According to DFT-r2SCAN, Ag<sub>2</sub>F<sub>6</sub>LiSc (space group P2<sub>1</sub>/c) has a mean Bader charge (Li) of 0.92 e, a mean Bader charge (Ag) of 0.79 e, a mean Bader charge (Sc) of 2.23 e and a mean Bader charge (F) of -0.79 e.
At the DFT-r2SCAN level, LiTiO(AsO4) (space group Pnma) shows a mean Bader charge (Li) of 0.91 e, a mean Bader charge (Ti) of 2.35 e, a mean Bader charge (As) of 2.90 e and a mean Bader charge (O) of -1.23 e.
At the DFT-r2SCAN level, RbGeF5 (space group P4/mmm) shows a mean Bader charge (Rb) of 0.94 e, a mean Bader charge (Ge) of 2.81 e and a mean Bader charge (F) of -0.75 e.
At the DFT-r2SCAN level, NaP<sub>5</sub> (space group Pnma) shows a mean Bader charge (Na) of 0.86 e and a mean Bader charge (P) of -0.17 e.